Relaxed structures from a DFT study of these cases:
- an O vacancy with added H near the interface of HfO2 on GaN(0001)
- an O vacancy near the interface of HfO2 on GaN(0001)

They can include metastable forms and reference structures, such as a clean host or a free molecule. Learned potentials proposed many of the starting structures, and made any amorphous part.

A periodic cell (Ga75H5Hf36N75O72, charge +2, net moment 1 μB), relaxed in HSE06:
263
Lattice="11.4785 0 0 -0.4415 11.47 0 0.3635 -0.1144 23.3649" pbc="T T T"
N 6.741 0.476 0.09
N 5.78 3.49 0.114
N 2.584 4.101 0.099
N 10.282 7.918 0.068
N 1.011 10.315 0.081
N 0.637 1.797 0.199
N 8.965 2.67 0.162
N 10.994 4.781 0.181
N 4.861 6.476 0.186
N 7.005 8.693 0.2
N 4.151 9.406 0.181
N 8.017 5.696 0.284
N 1.836 7.087 0.257
N 9.366 11.019 0.27
N 3.683 1.073 0.384
Ga 0.551 8.492 0.733
Ga 8.841 9.148 0.655
Ga 8.501 0.909 0.819
Ga 7.547 3.862 0.826
Ga 4.383 4.66 0.767
Ga 9.84 6.164 0.829
Ga 5.839 10.125 0.828
Ga 2.817 10.681 0.77
Ga 0.145 0.071 0.894
Ga 5.417 1.718 0.859
Ga 10.741 3.011 0.894
Ga 1.247 5.313 0.884
Ga 2.299 2.319 0.961
Ga 6.645 6.929 0.963
Ga 3.554 7.708 0.959
N 0.503 8.478 2.718
N 8.881 9.22 2.681
N 0.072 0.041 2.816
N 8.464 0.832 2.765
N 5.382 1.62 2.798
N 10.67 3.083 2.842
N 7.565 3.892 2.783
N 4.433 4.655 2.756
N 1.347 5.388 2.82
N 9.77 6.177 2.784
N 5.81 10.05 2.783
N 2.724 10.747 2.753
N 2.279 2.347 2.875
N 6.66 6.933 2.862
N 3.569 7.71 2.867
Ga 6.701 0.343 3.422
Ga 3.618 1.054 3.413
Ga 8.887 2.609 3.422
Ga 5.787 3.408 3.412
Ga 2.693 4.144 3.449
Ga 11.067 4.883 3.443
Ga 8.013 5.667 3.439
Ga 4.883 6.417 3.445
Ga 1.782 7.188 3.417
Ga 10.207 7.977 3.366
Ga 7.13 8.752 3.387
Ga 4.049 9.506 3.422
Ga 0.966 10.232 3.407
Ga 9.323 10.987 3.381
Ga 0.503 1.82 3.47
N 10.193 7.964 5.337
N 6.676 0.315 5.368
N 3.587 1.059 5.366
N 0.479 1.827 5.412
N 8.87 2.604 5.378
N 5.784 3.381 5.368
N 2.683 4.135 5.397
N 11.067 4.893 5.396
N 7.991 5.669 5.391
N 4.888 6.431 5.388
N 1.788 7.185 5.377
N 7.108 8.733 5.35
N 4.025 9.486 5.375
N 0.932 10.237 5.369
N 9.309 11.004 5.351
Ga 11.513 0.033 5.992
Ga 8.435 0.817 5.989
Ga 5.349 1.584 5.978
Ga 2.259 2.332 5.982
Ga 10.629 3.111 6.015
Ga 7.552 3.88 6.003
Ga 4.454 4.647 5.99
Ga 1.35 5.405 6.016
Ga 9.76 6.189 5.999
Ga 6.657 6.957 5.987
Ga 3.555 7.707 5.994
Ga 0.467 8.458 5.999
Ga 8.868 9.222 5.992
Ga 5.788 10 5.995
Ga 2.697 10.749 5.996
N 8.412 0.82 7.948
N 5.335 1.571 7.93
N 2.244 2.321 7.937
N 4.445 4.643 7.931
N 6.637 6.961 7.949
N 11.494 0.038 7.963
N 10.619 3.11 7.986
N 7.551 3.878 7.97
N 1.339 5.39 7.987
N 9.753 6.186 7.959
N 3.537 7.703 7.959
N 0.452 8.446 7.963
N 8.852 9.216 7.955
N 5.764 9.998 7.954
N 2.677 10.741 7.952
Ga 3.577 1.053 8.548
Ga 0.477 1.832 8.545
Ga 5.76 3.358 8.522
Ga 2.69 4.104 8.525
Ga 7.978 5.696 8.537
Ga 0.91 10.226 8.549
Ga 6.652 0.303 8.579
Ga 8.861 2.581 8.595
Ga 11.037 4.898 8.611
Ga 4.868 6.428 8.551
Ga 1.778 7.183 8.59
Ga 10.167 7.958 8.631
Ga 7.085 8.742 8.605
Ga 4.007 9.479 8.589
Ga 9.267 10.999 8.566
N 6.644 0.31 10.541
N 3.586 1.037 10.505
N 0.489 1.82 10.537
N 5.75 3.36 10.46
N 2.702 4.061 10.475
N 7.964 5.721 10.479
N 4.838 6.418 10.509
N 0.886 10.221 10.514
N 9.238 11.013 10.515
N 8.84 2.579 10.614
N 11.019 4.89 10.611
N 1.75 7.152 10.58
N 10.154 7.964 10.605
N 7.058 8.768 10.575
N 3.986 9.479 10.56
Ga 11.46 0.021 10.983
Ga 7.505 3.938 10.963
Ga 1.366 5.306 11.041
Ga 5.34 1.596 11.127
Ga 2.277 2.29 11.079
Ga 4.447 4.625 11.084
Ga 6.617 6.967 11.068
Ga 2.643 10.742 11.118
Ga 8.377 0.775 11.213
Ga 10.626 3.087 11.206
Ga 3.526 7.694 11.153
Ga 0.437 8.467 11.175
Ga 5.729 10.044 11.229
Ga 9.679 6.192 11.276
Ga 8.824 9.238 11.274
O 7.312 4.128 12.796
H 8.859 9.448 12.841
O 11.223 0.092 12.868
O 1.737 5.08 12.882
O 6.338 6.991 12.909
O 5.369 1.591 12.979
O 2.355 2.197 13.029
O 4.471 4.502 12.983
O 3.406 7.796 13.021
O 2.449 10.923 12.959
O 9.463 6.247 13.089
O 0.671 8.493 13.079
O 5.584 10.151 13.133
H 10.019 11.022 13.123
O 8.187 0.765 13.181
Hf 1.563 6.849 13.878
Hf 7.729 2.603 14.016
Hf 5.223 8.324 14.025
Hf 3.995 0.758 14.105
Hf 0.366 1.78 14.053
Hf 2.941 3.88 14.111
Hf 6.144 5.281 14.073
Hf 1.426 9.866 14.535
O 9.157 3.745 14.817
Hf 7.086 11.017 14.839
O 4.826 6.503 14.867
O 7.022 8.93 14.876
O 1.222 0.36 15.036
Hf 9.447 5.918 14.988
O 0.031 5.97 14.982
O 1.162 3.288 15.102
O 6.176 3.424 15.07
O 2.58 5.54 15.303
O 10.441 1.596 15.389
O 2.04 8.023 15.416
O 3.052 10.645 15.386
O 5.623 0.437 15.46
O 3.658 2.311 15.483
O 7.437 5.948 15.485
O 7.817 1.493 15.771
O 8.813 10.561 15.801
O -0.049 9.626 15.853
O 4.559 8.664 16.012
O 9.623 7.642 16.247
Hf 0.904 4.832 16.471
Hf 3.703 6.932 16.484
Hf 11.051 -0.056 16.56
Hf 7.981 8.752 16.638
Hf 5.946 2.161 16.775
Hf 9.332 2.808 16.778
Hf 4.381 10.531 16.931
O 9.297 4.985 17.028
O 6.481 10.249 16.98
O 5.077 5.387 17.088
Hf 2.581 2.126 17.395
Hf 11.396 8.304 17.446
O 7.433 3.259 17.503
O 11.243 3.569 17.533
O 2.533 4.223 17.46
O 0.901 1.114 17.582
Hf 7.148 5.357 17.569
O 0.366 6.271 17.726
O 3.532 0.411 17.919
O 7.079 7.409 17.887
O 9.892 1.219 17.962
O 1.744 8.781 18.02
O 6.013 0.673 18.242
O 4.47 2.728 18.236
O 10.647 10.085 18.174
O 3.446 6.736 18.518
O 8.262 9.477 18.682
O 4.56 9.598 18.716
Hf 4.08 4.772 18.776
Hf 10.28 5.396 18.842
Hf 6.485 10.449 19.145
Hf 11.401 2.108 19.196
O 8.347 5.691 19.202
O 10.251 7.542 19.157
O 6.053 4.735 19.261
O 1.933 2.604 19.39
O 9.978 3.553 19.642
Hf 2.934 8.608 19.557
Hf 4.403 0.952 19.792
Hf 7.989 7.581 19.814
Hf 9.735 10.364 19.94
O 8.435 0.082 20.379
O 11.472 0.44 20.366
O 6.486 8.856 20.444
O 2.664 10.467 20.393
O 5.852 -0.098 20.719
O 5.607 2.356 20.776
O 1.508 7.566 20.802
O 4.143 4.74 20.908
O 1.581 4.94 20.882
O 10.232 5.763 21.049
O 4.072 7.633 21.041
O 11.423 9.629 20.951
O 9.149 8.71 21.092
Hf 6.199 4.363 21.203
O 2.959 1.343 21.283
O 11.514 2.744 21.297
O 7.957 3.269 21.308
O 6.907 6.428 21.3
Hf 10.969 7.673 21.282
Hf 7.196 1.251 21.485
Hf 1.187 11.121 21.467
Hf 1.944 3.131 21.56
Hf 9.936 3.852 21.713
Hf 2.787 6.233 21.711
Hf 5.76 8.004 22.086
H 9.758 11 22.625
H 3.964 1.06 22.737
H 8.237 5.817 22.663

A periodic cell (Ga75H5Hf36N75O72, charge +2, net moment 1 μB), relaxed in HSE06:
263
Lattice="11.4785 0 0 -0.4415 11.47 0 0.3635 -0.1144 23.3649" pbc="T T T"
N 6.739 0.475 0.082
N 5.782 3.495 0.118
N 2.577 4.102 0.111
N 10.276 7.918 0.064
N 1.006 10.322 0.064
N 0.639 1.8 0.196
N 8.973 2.676 0.175
N 11.009 4.78 0.178
N 4.862 6.48 0.202
N 7.003 8.691 0.207
N 4.152 9.41 0.188
N 8.02 5.694 0.293
N 1.834 7.089 0.267
N 9.365 11.02 0.268
N 3.684 1.078 0.371
Ga 0.544 8.496 0.724
Ga 8.841 9.147 0.654
Ga 8.502 0.913 0.814
Ga 7.554 3.86 0.836
Ga 4.383 4.664 0.772
Ga 9.847 6.164 0.825
Ga 5.84 10.126 0.835
Ga 2.812 10.685 0.759
Ga 0.144 0.071 0.892
Ga 5.419 1.718 0.856
Ga 10.744 3.015 0.902
Ga 1.249 5.317 0.901
Ga 2.299 2.317 0.966
Ga 6.649 6.927 0.973
Ga 3.554 7.713 0.966
N 0.506 8.48 2.715
N 8.887 9.219 2.683
N 2.728 10.75 2.748
N 0.077 0.042 2.813
N 8.47 0.832 2.763
N 5.388 1.618 2.797
N 10.677 3.083 2.849
N 7.572 3.889 2.792
N 4.439 4.653 2.761
N 1.353 5.388 2.832
N 9.778 6.175 2.785
N 5.818 10.051 2.789
N 2.285 2.345 2.878
N 6.668 6.932 2.87
N 3.574 7.711 2.873
Ga 6.711 0.344 3.426
Ga 3.624 1.053 3.416
Ga 8.896 2.604 3.432
Ga 5.793 3.407 3.415
Ga 8.022 5.665 3.445
Ga 4.89 6.417 3.448
Ga 1.785 7.192 3.419
Ga 10.212 7.976 3.369
Ga 7.139 8.752 3.394
Ga 4.054 9.509 3.42
Ga 0.971 10.233 3.406
Ga 9.328 10.987 3.382
Ga 0.509 1.819 3.474
Ga 2.7 4.142 3.456
Ga 11.071 4.882 3.453
N 10.201 7.961 5.343
N 9.322 11.003 5.35
N 6.694 0.314 5.374
N 3.598 1.06 5.371
N 0.489 1.826 5.414
N 8.885 2.596 5.393
N 5.796 3.38 5.372
N 2.693 4.134 5.403
N 11.074 4.888 5.405
N 8.002 5.664 5.396
N 4.9 6.428 5.391
N 1.795 7.184 5.378
N 7.123 8.731 5.357
N 4.037 9.486 5.372
N 0.941 10.238 5.369
Ga 11.522 0.034 5.999
Ga 8.455 0.806 6.01
Ga 5.365 1.581 5.977
Ga 2.263 2.331 5.989
Ga 10.645 3.106 6.032
Ga 7.567 3.875 6.007
Ga 4.466 4.645 5.994
Ga 1.358 5.404 6.018
Ga 9.769 6.186 6.008
Ga 6.67 6.954 5.991
Ga 3.566 7.706 5.987
Ga 0.475 8.458 6.001
Ga 8.883 9.229 6.003
Ga 5.799 9.998 5.994
Ga 2.707 10.746 5.995
N 5.359 1.567 7.929
N 2.248 2.322 7.945
N 4.461 4.64 7.936
N 3.551 7.698 7.949
N 11.509 0.042 7.964
N 8.444 0.797 7.978
N 10.642 3.102 8.009
N 7.571 3.869 7.976
N 1.348 5.388 7.987
N 9.762 6.176 7.969
N 6.654 6.957 7.955
N 0.463 8.445 7.963
N 8.873 9.23 7.968
N 5.781 9.992 7.951
N 2.695 10.737 7.951
Ga 3.59 1.057 8.522
Ga 5.78 3.356 8.519
Ga 2.7 4.107 8.526
Ga 7.988 5.688 8.548
Ga 0.917 10.233 8.546
Ga 6.672 0.291 8.58
Ga 0.49 1.813 8.591
Ga 8.881 2.568 8.602
Ga 11.053 4.895 8.626
Ga 4.879 6.431 8.551
Ga 1.793 7.179 8.58
Ga 10.174 7.954 8.627
Ga 7.108 8.744 8.605
Ga 4.027 9.467 8.582
Ga 9.318 10.995 8.635
N 6.66 0.294 10.549
N 3.6 1.052 10.473
N 5.776 3.351 10.464
N 2.72 4.075 10.472
N 7.961 5.706 10.5
N 4.844 6.426 10.51
N 0.914 10.22 10.488
N 0.511 1.8 10.596
N 8.865 2.555 10.614
N 11.034 4.888 10.64
N 1.768 7.145 10.563
N 10.156 7.953 10.591
N 7.088 8.769 10.565
N 4.017 9.458 10.556
N 9.321 11.004 10.609
Ga 7.541 3.912 10.966
Ga 2.676 10.742 11.048
Ga 5.337 1.578 11.068
Ga 2.306 2.309 11.085
Ga 4.468 4.628 11.074
Ga 1.389 5.311 11.068
Ga 6.62 6.985 11.059
Ga 0.447 8.466 11.103
Ga 11.54 -0.013 11.203
Ga 8.412 0.742 11.223
Ga 10.643 3.073 11.21
Ga 3.523 7.689 11.167
Ga 5.756 10.018 11.242
Ga 9.681 6.198 11.274
Ga 8.847 9.223 11.33
O 7.387 3.989 12.829
O 1.786 5.142 12.909
O 6.291 7.035 12.897
H 8.796 9.32 12.889
O 2.568 10.965 12.861
O 5.35 1.614 12.983
O 2.457 2.328 13.013
O 4.557 4.516 12.959
O 0.629 8.524 12.982
O 0.297 -0.037 13.065
O 8.09 0.667 13.147
O 9.368 6.293 13.084
O 3.342 7.788 13.072
O 5.631 10.074 13.143
Hf 7.058 2.329 13.831
Hf 1.496 6.933 13.896
Hf 0.547 1.715 14.037
H 9.728 3.573 13.958
Hf 6.258 5.332 14.033
Hf 3.023 3.984 14.139
Hf 5.119 8.299 14.08
Hf 3.854 0.738 14.21
Hf 1.261 10.05 14.31
O 9.293 3.872 14.765
Hf 7.049 10.937 14.798
O 11.467 5.893 14.9
O 4.868 6.412 14.892
O 6.942 8.866 14.933
O 1.86 0.671 15.036
Hf 9.449 6.068 14.994
O 6.09 3.519 15.106
O 1.303 3.286 15.169
O 3.117 10.418 15.196
O 10.542 1.589 15.346
O 2.538 5.68 15.32
O 5.58 0.438 15.435
O 1.519 8.164 15.449
O 3.811 2.434 15.546
O 7.449 5.978 15.512
O 7.762 1.545 15.625
O -0.103 10.017 15.742
O 8.686 10.552 15.872
O 4.442 8.513 16.082
O 9.655 7.768 16.171
Hf 0.87 4.849 16.455
Hf 3.784 6.725 16.597
Hf 10.8 0.009 16.688
Hf 9.262 2.832 16.66
Hf 7.925 8.72 16.677
Hf 5.833 2.155 16.793
Hf 4.289 10.44 16.89
O 9.237 5.003 17.006
O 6.372 10.188 16.985
Hf 0.088 8.429 17.146
O 5.059 5.294 17.159
Hf 2.496 2.126 17.274
O 0.805 1.126 17.549
O 7.389 3.235 17.457
O 11.191 3.602 17.499
O 2.517 4.279 17.45
Hf 7.133 5.307 17.61
O 0.299 6.367 17.619
O 3.498 0.416 17.781
O 9.753 1.316 17.95
O 7.054 7.366 17.914
O 1.799 8.845 18.005
O 10.63 10.026 18.136
O 5.987 0.684 18.239
O 4.385 2.696 18.268
O 3.432 6.678 18.621
O 8.221 9.47 18.672
O 4.504 9.607 18.723
Hf 10.257 5.443 18.819
Hf 4.006 4.689 18.897
Hf 6.431 10.432 19.136
Hf 11.382 2.153 19.183
O 8.317 5.645 19.232
O 10.174 7.51 19.214
O 1.902 2.609 19.324
O 6.008 4.689 19.293
Hf 2.909 8.607 19.587
Hf 4.36 0.948 19.74
O 9.998 3.601 19.654
Hf 7.982 7.557 19.834
Hf 9.718 10.319 19.925
O 11.419 0.44 20.309
O 8.404 0.05 20.357
O 6.461 8.836 20.438
O 2.617 10.495 20.364
O 5.361 11.36 20.698
O 5.58 2.335 20.773
O 1.637 4.921 20.813
O 1.487 7.557 20.813
O 11.408 9.635 20.945
O 4.153 4.713 20.992
O 10.233 5.752 21.081
O 4.052 7.647 21.082
O 9.114 8.728 21.119
Hf 6.214 4.332 21.235
O 2.926 1.364 21.252
O 11.519 2.733 21.292
O 7.958 3.224 21.305
O 6.903 6.413 21.317
Hf 10.941 7.668 21.258
Hf 1.144 11.146 21.45
Hf 7.168 1.215 21.46
Hf 1.941 3.134 21.582
Hf 9.936 3.845 21.711
Hf 2.779 6.237 21.725
Hf 5.762 8 22.1
H 9.75 10.991 22.622
H 3.97 1.067 22.724
H 8.24 5.815 22.672

A periodic cell (Ga75H5Hf36N75O72, charge +1), relaxed in HSE06:
263
Lattice="11.4785 0 0 -0.4415 11.47 0 0.3635 -0.1144 23.3649" pbc="T T T"
N 6.736 0.468 0.08
N 5.779 3.485 0.115
N 2.574 4.09 0.11
N 10.27 7.909 0.07
N 1.005 10.31 0.072
N 0.627 1.77 0.214
N 8.978 2.664 0.171
N 11.002 4.77 0.188
N 4.857 6.471 0.201
N 6.998 8.684 0.21
N 4.149 9.404 0.189
N 8.014 5.688 0.298
N 1.83 7.08 0.259
N 9.359 11.007 0.273
N 3.68 1.069 0.367
Ga 0.54 8.488 0.721
Ga 8.835 9.137 0.655
Ga 8.499 0.904 0.809
Ga 7.555 3.851 0.826
Ga 4.379 4.656 0.766
Ga 9.841 6.155 0.826
Ga 5.835 10.12 0.831
Ga 2.808 10.677 0.759
Ga 0.139 0.051 0.902
Ga 5.415 1.71 0.851
Ga 10.748 3 0.902
Ga 1.245 5.307 0.891
Ga 2.288 2.304 0.956
Ga 6.642 6.919 0.97
Ga 3.551 7.706 0.959
N 0.503 8.475 2.714
N 8.882 9.215 2.685
N 2.725 10.746 2.748
N 0.071 0.032 2.824
N 8.467 0.829 2.76
N 5.385 1.615 2.793
N 10.673 3.078 2.85
N 7.57 3.885 2.786
N 4.436 4.65 2.756
N 1.35 5.384 2.826
N 9.774 6.172 2.787
N 5.814 10.049 2.788
N 2.282 2.341 2.872
N 6.664 6.929 2.869
N 3.57 7.708 2.869
Ga 6.709 0.342 3.424
Ga 3.621 1.051 3.413
Ga 8.893 2.601 3.43
Ga 5.791 3.404 3.411
Ga 2.697 4.138 3.45
Ga 11.069 4.878 3.449
Ga 8.018 5.661 3.442
Ga 4.885 6.414 3.444
Ga 1.782 7.187 3.416
Ga 10.209 7.974 3.369
Ga 7.134 8.749 3.393
Ga 4.052 9.506 3.419
Ga 0.969 10.228 3.408
Ga 9.322 10.983 3.386
Ga 0.507 1.813 3.472
N 10.197 7.966 5.342
N 6.692 0.317 5.371
N 3.597 1.061 5.366
N 0.487 1.827 5.412
N 8.88 2.599 5.39
N 5.795 3.383 5.367
N 2.691 4.135 5.396
N 11.071 4.89 5.4
N 7.998 5.667 5.393
N 4.895 6.43 5.385
N 1.793 7.186 5.374
N 7.12 8.735 5.356
N 4.035 9.489 5.371
N 0.941 10.239 5.37
N 9.316 11.006 5.351
Ga 11.519 0.035 5.997
Ga 8.451 0.811 6.016
Ga 5.364 1.585 5.976
Ga 2.263 2.333 5.987
Ga 10.641 3.108 6.031
Ga 7.563 3.879 6.011
Ga 4.464 4.648 5.992
Ga 1.356 5.406 6.014
Ga 9.766 6.19 6.004
Ga 6.665 6.958 5.989
Ga 3.563 7.708 5.987
Ga 0.473 8.46 6.002
Ga 8.878 9.232 6.008
Ga 5.798 10.003 5.998
Ga 2.707 10.75 5.997
N 5.361 1.575 7.92
N 2.251 2.328 7.936
N 4.46 4.648 7.931
N 6.646 6.971 7.947
N 3.549 7.705 7.947
N 11.506 0.046 7.955
N 8.441 0.81 7.981
N 10.638 3.108 8.001
N 7.567 3.881 7.976
N 1.345 5.396 7.978
N 9.76 6.188 7.96
N 0.46 8.453 7.96
N 8.869 9.239 7.971
N 5.78 10.004 7.952
N 2.696 10.747 7.951
Ga 3.599 1.07 8.533
Ga 5.774 3.359 8.525
Ga 2.698 4.114 8.521
Ga 7.982 5.707 8.544
Ga 0.916 10.243 8.545
Ga 6.669 0.305 8.595
Ga 0.491 1.817 8.584
Ga 8.877 2.582 8.613
Ga 11.048 4.904 8.62
Ga 4.878 6.438 8.556
Ga 1.79 7.187 8.579
Ga 10.171 7.964 8.63
Ga 7.103 8.752 8.613
Ga 4.027 9.475 8.585
Ga 9.315 11.007 8.641
N 3.616 1.073 10.473
N 5.768 3.361 10.459
N 2.715 4.087 10.462
N 7.956 5.743 10.483
N 4.839 6.436 10.512
N 0.915 10.234 10.483
N 6.664 0.311 10.553
N 0.506 1.81 10.558
N 8.863 2.585 10.624
N 11.03 4.898 10.617
N 1.761 7.157 10.557
N 10.155 7.969 10.592
N 7.084 8.783 10.568
N 4.016 9.466 10.553
N 9.321 11.026 10.614
Ga 7.522 3.949 10.952
Ga 2.682 10.764 11.036
Ga 2.297 2.313 11.066
Ga 4.465 4.633 11.07
Ga 1.382 5.321 11.054
Ga 6.61 7.004 11.095
Ga 0.445 8.483 11.107
Ga 11.547 0.007 11.201
Ga 8.405 0.77 11.231
Ga 5.358 1.6 11.158
Ga 10.656 3.086 11.182
Ga 3.517 7.698 11.172
Ga 5.754 10.036 11.245
Ga 9.678 6.206 11.27
Ga 8.843 9.241 11.33
H 10.798 2.923 12.815
O 7.343 4.166 12.778
O 2.565 10.99 12.839
O 1.743 5.135 12.897
O 6.228 7.087 12.919
H 8.777 9.345 12.889
O 5.385 1.603 13.007
O 2.387 2.36 12.989
O 4.518 4.537 12.96
O 0.619 8.538 12.983
O 0.308 -0.017 13.065
O 9.4 6.274 13.082
O 3.294 7.797 13.068
O 5.623 10.118 13.136
O 8.17 0.762 13.167
Hf 1.445 6.917 13.886
Hf 7.683 2.611 13.988
Hf 6.186 5.352 14.037
Hf 0.572 1.685 14.091
Hf 2.997 3.962 14.112
Hf 5.027 8.36 14.128
Hf 3.985 0.726 14.155
Hf 1.32 10.053 14.31
O 9.119 3.74 14.832
Hf 7.033 11 14.753
O 11.444 5.833 14.908
O 4.804 6.45 14.884
O 6.869 8.921 14.934
O 1.962 0.643 15.043
Hf 9.411 5.937 14.98
O 6.228 3.495 15.06
O 3.249 10.293 15.079
O 1.373 3.209 15.277
O 2.504 5.663 15.291
O 10.562 1.568 15.394
O 1.497 8.143 15.442
O 5.595 0.373 15.489
O 3.891 2.434 15.496
O 7.417 6.013 15.517
O 7.789 1.48 15.725
O -0.068 10.042 15.739
O 8.673 10.535 15.853
O 9.647 7.717 16.142
O 4.432 8.456 16.184
Hf 0.868 4.846 16.462
Hf 3.749 6.664 16.617
Hf 7.912 8.703 16.63
Hf 10.777 -0.013 16.709
Hf 5.872 2.147 16.717
Hf 9.29 2.855 16.741
Hf 4.3 10.406 16.887
O 9.252 5.013 17.038
O 6.366 10.144 17.043
O 5.061 5.255 17.133
Hf 0.078 8.413 17.106
Hf 2.519 2.113 17.177
O 2.539 4.298 17.425
O 0.829 1.123 17.54
O 7.4 3.24 17.484
O 11.199 3.599 17.52
Hf 7.127 5.307 17.607
O 0.306 6.356 17.634
O 3.499 0.394 17.73
O 7.067 7.359 17.917
O 9.79 1.279 18.012
O 1.797 8.8 17.987
O 10.65 9.995 18.142
O 5.999 0.69 18.243
O 4.403 2.678 18.207
O 3.442 6.637 18.653
O 8.237 9.461 18.663
Hf 10.263 5.437 18.843
O 4.491 9.629 18.757
Hf 3.992 4.636 18.895
Hf 6.438 10.429 19.13
Hf 11.439 2.144 19.181
O 8.316 5.628 19.247
O 10.168 7.49 19.239
O 1.971 2.632 19.3
O 5.986 4.719 19.298
Hf 2.906 8.602 19.57
Hf 4.371 0.944 19.682
O 10.018 3.574 19.659
Hf 7.985 7.554 19.818
Hf 9.719 10.322 19.92
O 11.441 0.44 20.309
O 2.584 10.479 20.347
O 8.409 0.045 20.369
O 6.466 8.833 20.437
O 5.591 2.341 20.737
O 5.353 11.366 20.697
O 1.623 4.947 20.787
O 1.479 7.574 20.82
O 4.111 4.638 21.001
O 11.388 9.643 20.978
O 10.239 5.735 21.102
O 4.054 7.644 21.079
O 9.108 8.731 21.117
O 2.948 1.35 21.24
Hf 6.218 4.318 21.223
O 11.589 2.749 21.286
O 7.962 3.228 21.309
O 6.897 6.408 21.32
Hf 10.931 7.673 21.258
Hf 7.16 1.208 21.45
Hf 2.021 3.161 21.53
Hf 1.148 11.153 21.455
Hf 9.968 3.824 21.709
Hf 2.771 6.249 21.708
Hf 5.768 7.991 22.087
H 9.755 10.971 22.627
H 3.967 1.053 22.718
H 8.242 5.801 22.674
